Ga2SeS [P3m1], P3m1 order with 0% unlike pairs by LDA (remark: doubtful: it includes the strain energy of another functional's geometry) -> E − E(P6̄m2 order, 33% unlike pairs) 0.169 meV per atom